DFT results

r²SCAN+rVV10 run on Pca2₁ Hf0.5Zr0.5O2 with 18.8% Al on cation sites, compensated by vacancies on 4.69% of O sites, mechanically free, single Hf13Zr13Al6O61 SQS, monodomain, long axis as 1, polarization as 3, sign of P taken from the fluorite reference (remark: not checked against measurements) finished: elastic constant C11 = 318 GPa, elastic constant C22 = 343 GPa, elastic constant C33 = 320 GPa, elastic constant C23 = 114 GPa, elastic constant C13 = 90 GPa, elastic constant C12 = 122 GPa
GGA-PBEsol run on cerium-doped Hf0.25Zr0.75O2 in the polar Pca2_1 phase, Ce on 6.25% of cation sites, mechanically free, single Zr23Hf7Ce2O64 SQS, monodomain, long axis as 1, polarization as 3, sign of P taken from the fluorite reference (remark: not checked against measurements) finished: elastic constant C11 = 359 GPa, elastic constant C22 = 374 GPa, elastic constant C33 = 362 GPa, elastic constant C23 = 129 GPa, elastic constant C13 = 115 GPa, elastic constant C12 = 147 GPa
GGA-PBEsol run on wz-AlN:Ga,Lu with 16.7% Ga and 16.7% Lu as percentages of all cation sites, zero stress, single Al32Ga8Lu8N48 SQS, monodomain state (remark: not checked against measurements) finished: elastic constant C11 = 306 GPa, elastic constant C12 = 136 GPa, elastic constant C13 = 117 GPa, elastic constant C33 = 274 GPa, elastic constant C44 = 89 GPa
HSE run on Nd-substituted wurtzite GaN (8.33% cation-site substitution), zero stress, single Ga44Nd4N48 SQS, monodomain state (remark: not checked against measurements) finished: elastic constant C11 = 316 GPa, elastic constant C12 = 130 GPa, elastic constant C13 = 105 GPa, elastic constant C33 = 335 GPa, elastic constant C44 = 86 GPa
GGA-PBEsol run on Pca2₁ HfO2 with 6.25% Mg on cation sites, compensated by vacancies on 3.12% of O sites, mechanically free, single Hf30Mg2O62 SQS, monodomain, long axis as 1, polarization as 3, sign of P taken from the fluorite reference (remark: not checked against measurements) finished: elastic constant C11 = 357 GPa, elastic constant C22 = 374 GPa, elastic constant C33 = 385 GPa, elastic constant C23 = 128 GPa, elastic constant C13 = 112 GPa, elastic constant C12 = 142 GPa
r²SCAN+rVV10 run on Pca2₁ HfO2:N (3.12% anion-site substitution, 1.56% of O sites vacant for charge compensation), Hf32O61N2 supercell, +2% biaxial strain in the (001) film plane, monodomain, long axis in direction 1 and fluorite-referenced polarization in direction 3 (remark: not checked against measurements) finished: elastic constant C11 = 298 GPa, elastic constant C22 = 385 GPa, elastic constant C33 = 381 GPa, elastic constant C23 = 117 GPa, elastic constant C13 = 84 GPa, elastic constant C12 = 94 GPa
GGA-PBEsol run on Pca2₁ ZrO2 with 6.25% Cr on cation sites, compensated by vacancies on 1.56% of O sites, mechanically free, single Zr30Cr2O63 SQS, monodomain, long axis as 1, polarization as 3, sign of P taken from the fluorite reference (remark: not checked against measurements) finished: elastic constant C11 = 332 GPa, elastic constant C22 = 362 GPa, elastic constant C33 = 345 GPa, elastic constant C23 = 123 GPa, elastic constant C13 = 107 GPa, elastic constant C12 = 138 GPa
r²SCAN run on polar orthorhombic (Pca21) Hf0.5Zr0.5O2 with uncompensated vacancies on 3.12% of the O sites, (001) film at +2% biaxial strain, one quasi-random Hf16Zr16O62 cell, single domain, axis 1 the long one and 3 along the polarization as counted from fluorite (remark: not checked against measurements) finished: elastic constant C11 = 248 GPa, elastic constant C22 = 355 GPa, elastic constant C33 = 323 GPa, elastic constant C23 = 101 GPa, elastic constant C13 = 63 GPa, elastic constant C12 = 76 GPa
r²SCAN run on wurtzite AlN with Y on 8.33% of the cation sites, (0001) film at -1% biaxial strain, one quasi-random Al44Y4N48 cell, single domain (remark: not checked against measurements) finished: elastic constant C11 = 371 GPa, elastic constant C12 = 151 GPa, elastic constant C13 = 117 GPa, elastic constant C33 = 350 GPa, elastic constant C44 = 105 GPa
HSE run on w-Al0.75Sc0.25N with 12.5% Ti and 4.17% compensating vacancies on the cation sublattice, zero stress, single Al28Sc12Ti6N48 SQS, monodomain state (remark: not checked against measurements) finished: elastic constant C11 = 299 GPa, elastic constant C12 = 160 GPa, elastic constant C13 = 128 GPa, elastic constant C33 = 149 GPa, elastic constant C44 = 116 GPa
HSE run on Sb-substituted wurtzite AlN (25% cation-site substitution), zero stress, single Al36Sb12N48 SQS, monodomain state (remark: not checked against measurements) finished: elastic constant C11 = 259 GPa, elastic constant C12 = 108 GPa, elastic constant C13 = 102 GPa, elastic constant C33 = 306 GPa, elastic constant C44 = 88 GPa
r²SCAN run on wurtzite AlN with Ca on 8.33% of the cation sites and Si on 8.33% of the cation sites, (0001) film at +2% biaxial strain, one quasi-random Al40Ca4Si4N48 cell, single domain (remark: not checked against measurements) finished: elastic constant C11 = 321 GPa, elastic constant C12 = 105 GPa, elastic constant C13 = 106 GPa, elastic constant C33 = 285 GPa, elastic constant C44 = 113 GPa
r²SCAN run on Gd–Ce co-doped polar o-phase ZrO2 (Pca2_1) with Gd on 6.25% and Ce on 3.12% of cation sites, compensated by vacancies on 1.56% of O sites, mechanically free, single Zr29Gd2CeO63 SQS, monodomain, long axis as 1, polarization as 3, sign of P taken from the fluorite reference (remark: not checked against measurements) finished: elastic constant C11 = 328 GPa, elastic constant C22 = 369 GPa, elastic constant C33 = 368 GPa, elastic constant C23 = 124 GPa, elastic constant C13 = 106 GPa, elastic constant C12 = 131 GPa
r²SCAN+rVV10 run on wurtzite Al0.67Sc0.33N with Y on 16.7% of the cation sites, (0001) film at +3% biaxial strain, one quasi-random Al24Sc16Y8N48 cell, single domain (remark: not checked against measurements) finished: elastic constant C11 = 237 GPa, elastic constant C12 = 136 GPa, elastic constant C13 = 122 GPa, elastic constant C33 = 135 GPa, elastic constant C44 = 117 GPa
r²SCAN+rVV10 run on Pca2₁ ZrO2 with 9.38% Zn on cation sites, compensated by vacancies on 4.69% of O sites, mechanically free, single Zr29Zn3O61 SQS, monodomain, long axis as 1, polarization as 3, sign of P taken from the fluorite reference (remark: not checked against measurements) finished: elastic constant C11 = 325 GPa, elastic constant C22 = 338 GPa, elastic constant C33 = 349 GPa, elastic constant C23 = 135 GPa, elastic constant C13 = 119 GPa, elastic constant C12 = 135 GPa
GGA-PBEsol run on cerium-doped ZrO2 in the polar Pca2_1 phase, Ce on 6.25% of cation sites, Zr30Ce2O64 SQS (one configuration), (111) film, in-plane strain -1% biaxial, single domain, long axis labelled 1, polarization axis labelled 3 with its sense taken from the fluorite parent (remark: not checked against measurements) finished: elastic constant C11 = 375 GPa, elastic constant C22 = 377 GPa, elastic constant C33 = 363 GPa, elastic constant C23 = 133 GPa, elastic constant C13 = 125 GPa, elastic constant C12 = 158 GPa
r²SCAN run on w-Al0.75Sc0.25N with 6.25% Ge and 2.08% compensating vacancies on the cation sublattice, zero stress, single Al32Sc12Ge3N48 SQS, monodomain state (remark: not checked against measurements) finished: elastic constant C11 = 318 GPa, elastic constant C12 = 140 GPa, elastic constant C13 = 114 GPa, elastic constant C33 = 244 GPa, elastic constant C44 = 98 GPa
r²SCAN+rVV10 run on Lu-substituted wurtzite AlN (8.33% cation-site substitution), (0001) film, biaxial strain ε = +1%, one Al44Lu4N48 quasirandom cell, no domain walls (remark: not checked against measurements) finished: elastic constant C11 = 353 GPa, elastic constant C12 = 130 GPa, elastic constant C13 = 115 GPa, elastic constant C33 = 305 GPa, elastic constant C44 = 117 GPa
r²SCAN run on wz-AlN:Mg,Hf with 16.7% Mg and 16.7% Hf as percentages of all cation sites, zero stress, single Al32Mg8Hf8N48 SQS, monodomain state (remark: not checked against measurements) finished: elastic constant C11 = 312 GPa, elastic constant C12 = 137 GPa, elastic constant C13 = 119 GPa, elastic constant C33 = 234 GPa, elastic constant C44 = 101 GPa
r²SCAN+rVV10 run on Al-substituted wurtzite Ga0.75Sc0.25N (16.7% cation-site substitution), zero stress, single Ga28Sc12Al8N48 SQS, monodomain state (remark: not checked against measurements) finished: elastic constant C11 = 308 GPa, elastic constant C12 = 144 GPa, elastic constant C13 = 122 GPa, elastic constant C33 = 266 GPa, elastic constant C44 = 85 GPa
r²SCAN+rVV10 run on wz-Al0.67Sc0.33N containing substitutional C and O at anion-site fractions of 2.08% and 2.08%, respectively, zero stress, single Al32Sc16CN46O SQS, monodomain state (remark: not checked against measurements) finished: elastic constant C11 = 313 GPa, elastic constant C12 = 153 GPa, elastic constant C13 = 132 GPa, elastic constant C33 = 210 GPa, elastic constant C44 = 104 GPa
DFT-LDA run on Pca2₁ Hf0.5Zr0.5O2 with 3.12% Sr on cation sites, compensated by vacancies on 1.56% of O sites, Zr16Hf15SrO63 SQS (one configuration), (111) film, in-plane strain -3% biaxial, single domain, long axis labelled 1, polarization axis labelled 3 with its sense taken from the fluorite parent (remark: not checked against measurements) finished: elastic constant C11 = 440 GPa, elastic constant C22 = 387 GPa, elastic constant C33 = 345 GPa, elastic constant C23 = 124 GPa, elastic constant C13 = 152 GPa, elastic constant C12 = 193 GPa
r²SCAN run on wz-GaN:Ca,Zr with 8.33% Ca and 8.33% Zr as percentages of all cation sites, zero stress, single Ga40Ca4Zr4N48 SQS, monodomain state (remark: not checked against measurements) finished: elastic constant C11 = 294 GPa, elastic constant C12 = 129 GPa, elastic constant C13 = 106 GPa, elastic constant C33 = 294 GPa, elastic constant C44 = 79 GPa
DFT-LDA run on In-substituted wurtzite GaN (8.33% cation-site substitution), (0001) film, biaxial strain ε = +2%, one Ga44In4N48 quasirandom cell, no domain walls (remark: not checked against measurements) finished: elastic constant C11 = 316 GPa, elastic constant C12 = 106 GPa, elastic constant C13 = 92 GPa, elastic constant C33 = 347 GPa, elastic constant C44 = 93 GPa